First-principles data

[PBEsol] individual Au atom on the (100) surface of Nb (remark: the same calculation in r2SCAN+rVV10 missed its lab check on barriers): surface migration energy by the hopping mechanism, easiest direction = 0.658 eV, energy barrier for the exchange mechanism with a surface atom = 1.077 eV
[rev-vdW-DF2] diamond(111), with one H on each top C atom, ordered monolayer of the alkene C8H8 (C-H* + R-CH=CH2 → C-CH2CH2R*, R = phenyl), 3.65 molecules per nm², 1 per cell (remark: this kind of calculation missed its lab check; such changes were mostly too negative): Φ_coated − Φ_uncoated (step in E_vac at zero band bending) = -0.04 eV
[RPBE//rev-vdW-DF2] reaction Rh(C2H4)2(acac)* → Rh(C2H4)2* + acac* on Rh(111) precovered with 1.3 acac per nm², 1.57 nm² cell, acac: acetylacetonate (remark: any barrier to entering the layer is left out): apparent activation energy relative to the gas-phase reactant = 1.60 eV
[r2SCAN] CuAl2 (I4/mcm), K dissolved, rich limits set by the pure elements or spontaneous vacancies, ignoring other compounds (remark: this method missed its lab check): Cu-rich equilibrium activation enthalpy of diffusion via V_Al, with its most stable site as the zero of energy = 1.58 eV, equilibrium activation energy Q for diffusion via Al vacancies in the Al-rich limit, measured from its lowest-energy site = 1.82 eV
[r²SCAN+rVV10] (2×2)-O/Ru(0001), 0.25 ML in hcp hollow sites, band of the C-C stretch of CH3 bonded to C (mixed with the skeletal bend at C bonded to three C and Pt; skeletal bend at Pt bonded to seven C and two Ru; one mode per cell) at the reacting site after the step Pt(MeCp)Me3 → Pt(MeCp)Me2* + Me*, 1.0 nm² cell (remark: not checked against measurements; the product may have lower forms): IR intensity per cell with the field normal to the surface = 0.2 km/mol
[transition-state theory on RPBE//r²SCAN+rVV10] OH-terminated α-cristobalite SiO2(101) with 4.9 OH nm⁻² as single silanols, reaction O-SiCl3* + N2H4 → O-SiCl2(NHNH2)* + HCl (co-reactant's ligand exchange; following O-H* + SiCl4 → O-SiCl3* + HCl; the grafted Si is bonded to one O of the surface), 1.63 nm² cell (remark: r2SCAN+rVV10 missed its lab check on barriers; a lower path may exist): log10 k for the surface reaction of the adsorbed reactant (k in s⁻¹, 400 °C) = 7.4
[DD-PBE0 on HSE06 geometries] Si, complex of a single vacancy and a substitutional bismuth impurity, charge +1, spin 1, about Cs symmetry, nucleus: Si with 4 Si at 2.36 Å, 5.92 Å from the atom with the most spin, mean of 2 alike (remark: the ground state is unsure): spin-up minus spin-down electron count in the atom's Voronoi cell = 0.017 electrons
[CCSD(T)//ωB97X-D3(BJ)] gas-phase dissociative electron attachment e⁻ + TeMe(NiPr2) → Te(NiPr2)⁻ + CH3 (remark: not checked against measurements): thermodynamic energy threshold E_thr at 0 K = 0.47 eV
[HSE06 on r²SCAN+rVV10 geometries] zinc blende Al0.75Sc0.25N with Ca on 4.17% of the cation sites and Si on 4.17% of the cation sites, stress-free, one quasi-random Al32Sc12Si2Ca2N48 cell (remark: not checked against measurements): ΔE_VBM with respect to the wurtzite phase (aligned at anion sites) = 0.10 eV, CBM relative to wurtzite CBM (aligned at the anions) = -0.53 eV
[PW6B95-D3(BJ)//ωB97X-D3(BJ)] vapor-phase conversion of MoF6 to Mo(CH3C(O)O)F5 by protonolysis with CH3C(O)OH (byproduct HF) (remark: the same calculation in ωB97M-V missed its lab check on activation energies): enthalpy barrier at 298 K with respect to the free reactants on the singlet potential energy surface = 28.2 kJ/mol
[r²SCAN ΔSCF] Ge, complex of a substitutional bismuth impurity and a substitutional bismuth impurity, at the measured lattice, charge 0, atom: Bi with 6 Ge at 2.66 to 3.21 Å and 1 Bi at 3.30 Å, part of the defect (remark: such values missed their lab check, which had only other elements; one k-point can split like atoms by about 0.3 eV; the frozen core may make Bi's shifts too large): Bi 4f core-level binding energy shift relative to substitutional Bi on the Ge site in charge state +1 = -0.84 eV, initial-state Bi 4f binding-energy shift with respect to the Bi_Ge defect with charge +1 = -0.71 eV, final-state component of the Bi 4f CLS (vs. Bi_Ge with q = +1) = -0.13 eV
[r²SCAN on r²SCAN+rVV10 geometries] clean Al(111), Cl atom (bonded to Al of the surface) of the adsorbed product of the step TaCl5 → TaCl4* + Cl*, coverage 0.91 per nm² (remark: the product may have lower forms): ground-state Bader charge of Cl = -0.82 e, Cl Bader charge (core-hole state, incl. hole charge) = -0.09 e, adsorbate Bader electron gain in the core-hole state (overstates charge transfer) = 0.44